crystal	space group	system	method	result
Co<sub>6</sub>Hf<sub>2</sub>B	#225	biaxially strained by +1.5% in the (001) plane	GGA-PBEsol	density of states within about 0.2 eV of the Fermi level 0.770 states/eV per atom; spin polarisation near the Fermi level -7.42 %; largest spin moment on one atom 0.447 μB; magnetocrystalline anisotropy (positive for an easy axis) 0.007 meV/atom; magnetocrystalline anisotropy per volume (positive for an easy axis) 0.093 MJ/m³; orbital moment of the most magnetic element 0.018 μB
Ti3Rh2Cu2Al	Pmm2	-	GGA-PBEsol	density of states within about 0.2 eV of the Fermi level 0.866 states/eV per atom